Crystal  Symmetry  Method  Atomic volume [Å3/atom]
UBa2Rb3O6  C2/m  r²SCAN+U  20.5
Co4MnTa  F-43m  r²SCAN  12.3
C16H12ClFO2S  P-1  r²SCAN+rVV10  10.2
Co3TiZr2  Imma  r²SCAN  15.5
Ti5Ge2Sb  I4/mcm  r²SCAN  16.9
CoRhIr2  I4/mmm  r²SCAN  13.4
Rh6PdPt2  P42/mnm  r²SCAN  14.2
YAl  Pbcm  r²SCAN  23.5